Calculated properties

formula & symmetry & method & Curie Weiss temperature [K] \\
\hline
monoclinic RbMnPdCl6 & Cm, no. 8 & r2SCAN+U+rVV10 & -62 \\